Computed values

tetragonal Ni2HfP2 in I4/mmm, No. 139 was studied in r2SCAN, where its lowest zone-centre optic mode frequency (negative when imaginary) equals 119.5 cm^-1.
orthorhombic PdLa2Si3 in Pmm2, No. 25 ((001) plane strained biaxially by +2%) was studied in r2SCAN, where its lowest zone-centre optic mode frequency (negative when imaginary) equals 82.39 cm^-1.
Within rev-vdW-DF2, HfP2 in P6/mmm is found to have a lowest zone-centre optic mode frequency (negative when imaginary) of 88.84 cm^-1.
tetragonal CdSe in P42/mnm, No. 136 (+2.4% shear, axes [110] and [001]) was studied in bond-order (force field), where its lowest zone-centre optic mode frequency (negative when imaginary) equals 23.06 cm^-1.
rhombohedral Pt2CdMgO6 in R3, No. 146 was studied in PBEsol, where its lowest zone-centre optic mode frequency (negative when imaginary) equals 107.1 cm^-1.
Within r2SCAN, orthorhombic Cu2Nb in Immm, No. 71 (at the lattice parameters of NbPd2) is found to have a lowest zone-centre optic mode frequency (negative when imaginary) of 113.3 cm^-1.
antimonselite (Sb2Se3) ((100) plane strained biaxially by -3%) was studied in PET-OMat-S+D3(BJ) (machine-learned potential), where its lowest zone-centre optic mode frequency (negative when imaginary) equals 20.67 cm^-1.
Within PBEsol, Mg2Zr2Hg in I4/mmm is found to have a lowest zone-centre optic mode frequency (negative when imaginary) of 90.46 cm^-1.
In4AlP3Sb2 in Imm2 (at 4 GPa) was studied in HSE06, where its lowest zone-centre optic mode frequency (negative when imaginary) equals 30.35 cm^-1.
Within r2SCAN, Mg2Co3Ga in R-3m is found to have a lowest zone-centre optic mode frequency (negative when imaginary) of 145.2 cm^-1.
WC-type ZrTe ((10-10) plane strained biaxially by +1.6%) was studied in PBEsol, where its lowest zone-centre optic mode frequency (negative when imaginary) equals 199.4 cm^-1.
Within r2SCAN+D3(BJ)-ATM, orthorhombic Al3InN4 in Pmm2, No. 25 is found to have a lowest zone-centre optic mode frequency (negative when imaginary) of 144.1 cm^-1, an average high-frequency dielectric constant of 4.881 and a mean long-wavelength refractive index of 2.209.
Within r2SCAN, Ni4Sn5Ge3 in P-43m is found to have a lowest zone-centre optic mode frequency (negative when imaginary) of 59.07 cm^-1.
tetragonal Cu3MoTi4 in P4/mmm, No. 123 was studied in PBEsol, where its lowest zone-centre optic mode frequency (negative when imaginary) equals 73.19 cm^-1.
Within HSE06, monoclinic ScYGe2O7 in C2, No. 5 ((001) plane strained biaxially by -0.8%) is found to have a lowest zone-centre optic mode frequency (negative when imaginary) of 93.53 cm^-1.
Within PET-OMat-S (machine-learned potential), cubic AuCuEr2 in Fm-3m, No. 225 is found to have a lowest zone-centre optic mode frequency (negative when imaginary) of 59.95 cm^-1.